Simulation summary

Q: What does DFT-r2SCAN give for FeZn3Si2O8 [P21/c]?
A: The computed Eg sampled on the k-grid (possibly larger than the full-zone gap, set to 0 when less than 0.1 eV) is 0.77 eV.

Task: estimate the PBE+U result for AlFeNaF6 [#74].
Answer: computed Eg sampled on the k-grid (possibly larger than the full-zone gap, set to 0 when less than 0.1 eV) 3.38 eV

Task: estimate the DFT-r2SCAN result for NaSiVO5 [#15].
Answer: computed Eg sampled on the k-grid (possibly larger than the full-zone gap, set to 0 when less than 0.1 eV) 1.58 eV

Task: estimate the PBE+U result for Ni3CaRb4F12 [#166].
Answer: computed Eg sampled on the k-grid (possibly larger than the full-zone gap, set to 0 when less than 0.1 eV) 5.75 eV

Task: estimate the PBE+U result for Er2CoO4 [Cmce] (remark: 4f levels left out).
Answer: computed Eg sampled on the k-grid (possibly larger than the full-zone gap, set to 0 when less than 0.1 eV) 2.13 eV

Q: What does DFT-r2SCAN give for Nb2ZrCoO8 [#3]?
A: The computed Eg sampled on the k-grid (possibly larger than the full-zone gap, set to 0 when less than 0.1 eV) is 1.71 eV.

Q: What does DFT-r2SCAN give for FeMn2K3F9 [#194]?
A: The computed Eg sampled on the k-grid (possibly larger than the full-zone gap, set to 0 when less than 0.1 eV) is 1.00 eV.

Q: What does PBE+U give for Co3Ca2NaO6 [#69]?
A: The computed Eg sampled on the k-grid (possibly larger than the full-zone gap, set to 0 when less than 0.1 eV) is 0.90 eV.

Task: estimate the DFT-r2SCAN result for V2CrCoO8 [#12].
Answer: computed Eg sampled on the k-grid (possibly larger than the full-zone gap, set to 0 when less than 0.1 eV) 0.31 eV

Task: estimate the PBE+U result for VCr2O5 [#63].
Answer: computed Eg sampled on the k-grid (possibly larger than the full-zone gap, set to 0 when less than 0.1 eV) 1.23 eV

Task: estimate the DFT-PBE result for Fe3Mo3C [#227].
Answer: computed Eg sampled on the k-grid (possibly larger than the full-zone gap, set to 0 when less than 0.1 eV) 0.00 eV

Task: estimate the PBE+U result for MnNaKF5 [#12].
Answer: computed Eg sampled on the k-grid (possibly larger than the full-zone gap, set to 0 when less than 0.1 eV) 1.00 eV

Q: What does PBE+U give for Eu4ZrAl15 [R-3m]?
A: The computed Eg sampled on the k-grid (possibly larger than the full-zone gap, set to 0 when less than 0.1 eV) is 0.00 eV.

Q: What does PBE+U give for GaCrZn2O5 [#194]?
A: The computed Eg sampled on the k-grid (possibly larger than the full-zone gap, set to 0 when less than 0.1 eV) is 1.86 eV.

Task: estimate the DFT-r2SCAN result for SnFe3Rb2F12 [#166].
Answer: computed Eg sampled on the k-grid (possibly larger than the full-zone gap, set to 0 when less than 0.1 eV) 0.28 eV

Q: What does DFT-PBE give for Al4Fe8Tb [#139] (remark: 4f levels left out)?
A: The computed Eg sampled on the k-grid (possibly larger than the full-zone gap, set to 0 when less than 0.1 eV) is 0.00 eV.